Calculated properties

Calculations on a single Ru atom adsorbed at a close-packed step of Ni(100) with transition-state theory on r2SCAN+rVV10 with RPBE's prefactor (remark: this method missed its lab check on barriers; the adatom is metastable, as it's lower once it enters or rearranges the surface) yield a terrace hopping rate per path at 25 °C of 0.012 s⁻¹, a terrace hopping rate per path at 100 °C of 9.0 s⁻¹, a terrace hopping rate per path at 250 °C of 18000 s⁻¹ and a terrace hopping rate per path at 400 °C of 1.2e+06 s⁻¹.
With transition-state theory on r2SCAN+rVV10, we obtain for a single Sn adatom at a close-packed step of Au(100) (remark: this method missed its lab check on barriers) a terrace hopping rate per path at 25 °C of 0.53 s⁻¹, a terrace hopping rate per path at 100 °C of 180 s⁻¹, a terrace hopping rate per path at 250 °C of 140000 s⁻¹ and a terrace hopping rate per path at 400 °C of 5.6e+06 s⁻¹.
With transition-state theory on r2SCAN+rVV10 with PBEsol's prefactor, we obtain for a single Zn atom adsorbed at a close-packed step of Ta(110) (remark: this method missed its lab check on barriers; the program warned about an electronic state; the slab's magnetism may be an artefact) a terrace hopping rate per path at 25 °C of 5.7e+08 s⁻¹, a terrace hopping rate per path at 100 °C of 2.7e+09 s⁻¹, a terrace hopping rate per path at 250 °C of 1.6e+10 s⁻¹ and a terrace hopping rate per path at 400 °C of 4.2e+10 s⁻¹.
Calculations on Zr/Pt(111) (single adatom, B step, triangular microfacet) with transition-state theory on RPBE with PBEsol's prefactor (remark: the same calculation in r2SCAN+rVV10 missed its lab check on barriers; the adatom is metastable, as it's lower once it enters or rearranges the surface; only a scale, as the barrier is under 3 kT) yield a terrace hopping rate per path at 400 °C of 1.6e+11 s⁻¹.
Calculations on Ni/Al(111) (single adatom, B step, triangular microfacet) with transition-state theory on r2SCAN+rVV10 (remark: this method missed its lab check on barriers; the adatom is metastable, as it's lower once it enters or rearranges the surface) yield a terrace hopping rate per path at 25 °C of 1.8e+10 s⁻¹, a terrace hopping rate per path at 100 °C of 5e+10 s⁻¹ and a terrace hopping rate per path at 250 °C of 1.7e+11 s⁻¹.
Calculations on Hf/Rh(111) (single adatom, B step, triangular microfacet) with transition-state theory on r2SCAN+rVV10 with PBEsol's prefactor (remark: this method missed its lab check on barriers; the slab's magnetism may be an artefact) yield a terrace hopping rate per path at 25 °C of 4.5e+06 s⁻¹, a terrace hopping rate per path at 100 °C of 6e+07 s⁻¹, a terrace hopping rate per path at 250 °C of 1.1e+09 s⁻¹ and a terrace hopping rate per path at 400 °C of 5.9e+09 s⁻¹.
Calculations on Bi/Hf(0001) (single adatom, B step, triangular microfacet) with transition-state theory on RPBE with PBEsol's prefactor (remark: the same calculation in r2SCAN+rVV10 missed its lab check on barriers; only a scale, as the barrier is under 3 kT) yield a terrace hopping rate per path at 400 °C of 9.6e+10 s⁻¹.
Calculations on a single adatom of Nb at a step of type A (square microfacet) on Cu(111) with transition-state theory on RPBE with r2SCAN+rVV10's prefactor (remark: the same calculation in r2SCAN+rVV10 missed its lab check on barriers; the adatom is metastable, as it's lower once it enters or rearranges the surface; only a scale, as the barrier is under 3 kT) yield a terrace hopping rate per path at 25 °C of 2.1e+11 s⁻¹, a terrace hopping rate per path at 100 °C of 3.1e+11 s⁻¹, a terrace hopping rate per path at 250 °C of 5e+11 s⁻¹ and a terrace hopping rate per path at 400 °C of 6.5e+11 s⁻¹.
With transition-state theory on PBEsol with r2SCAN+rVV10's prefactor, we obtain for a single adatom of Mg at a step of type A (square microfacet) on Ir(111) (remark: the same calculation in r2SCAN+rVV10 missed its lab check on barriers) a terrace hopping rate per path at 25 °C of 4e+10 s⁻¹ and a terrace hopping rate per path at 100 °C of 9.5e+10 s⁻¹.
With transition-state theory on PBEsol, we obtain for a single Ir adatom at a B step (with a triangular microfacet) of Pd(111) (remark: the same calculation in r2SCAN+rVV10 missed its lab check on barriers; the adatom is metastable, as it's lower once it enters or rearranges the surface; only a scale, as the barrier is under 3 kT) a terrace hopping rate per path at 25 °C of 1.1e+11 s⁻¹, a terrace hopping rate per path at 100 °C of 2e+11 s⁻¹, a terrace hopping rate per path at 250 °C of 4e+11 s⁻¹ and a terrace hopping rate per path at 400 °C of 5.8e+11 s⁻¹.
With transition-state theory on PBEsol, we obtain for Mg/Ti(0001) (single adatom, B step, triangular microfacet) (remark: the same calculation in r2SCAN+rVV10 missed its lab check on barriers; only a scale, as the barrier is under 3 kT) a terrace hopping rate per path at 25 °C of 1.6e+11 s⁻¹, a terrace hopping rate per path at 100 °C of 2.8e+11 s⁻¹, a terrace hopping rate per path at 250 °C of 5.4e+11 s⁻¹ and a terrace hopping rate per path at 400 °C of 7.7e+11 s⁻¹.
With transition-state theory on PBEsol with r2SCAN+rVV10's prefactor, we obtain for a single adatom of Ru at a step of type A (square microfacet) on Re(0001) (remark: the same calculation in r2SCAN+rVV10 missed its lab check on barriers) a terrace hopping rate per path at 25 °C of 62 s⁻¹, a terrace hopping rate per path at 100 °C of 9400 s⁻¹, a terrace hopping rate per path at 250 °C of 2.9e+06 s⁻¹ and a terrace hopping rate per path at 400 °C of 6.8e+07 s⁻¹.
Calculations on Au/Zr(0001) (single adatom, B step, triangular microfacet) with transition-state theory on PBEsol (remark: the same calculation in r2SCAN+rVV10 missed its lab check on barriers; only a scale, as the barrier is under 3 kT) yield a terrace hopping rate per path at 250 °C of 1.3e+11 s⁻¹ and a terrace hopping rate per path at 400 °C of 2.2e+11 s⁻¹.
With transition-state theory on r2SCAN+rVV10, we obtain for a single adatom of Sn at a step of type A (square microfacet) on Os(0001) (remark: this method missed its lab check on barriers) a terrace hopping rate per path at 25 °C of 1.1e+10 s⁻¹ and a terrace hopping rate per path at 100 °C of 2.9e+10 s⁻¹.
Calculations on a single Mg adatom at an A-type step on Mg(0001) with transition-state theory on RPBE with r2SCAN+rVV10's prefactor (remark: the same calculation in r2SCAN+rVV10 missed its lab check on barriers; only a scale, as the barrier is under 3 kT) yield a terrace hopping rate per path at 25 °C of 3.4e+11 s⁻¹, a terrace hopping rate per path at 100 °C of 4.3e+11 s⁻¹, a terrace hopping rate per path at 250 °C of 5.7e+11 s⁻¹ and a terrace hopping rate per path at 400 °C of 6.6e+11 s⁻¹.
With transition-state theory on RPBE with PBEsol's prefactor, we obtain for a single Sb atom adsorbed at a close-packed step of Nb(110) (remark: the same calculation in r2SCAN+rVV10 missed its lab check on barriers; the slab's magnetism may be an artefact) a terrace hopping rate per path at 25 °C of 9.7e+06 s⁻¹, a terrace hopping rate per path at 100 °C of 1.1e+08 s⁻¹, a terrace hopping rate per path at 250 °C of 1.8e+09 s⁻¹ and a terrace hopping rate per path at 400 °C of 8.2e+09 s⁻¹.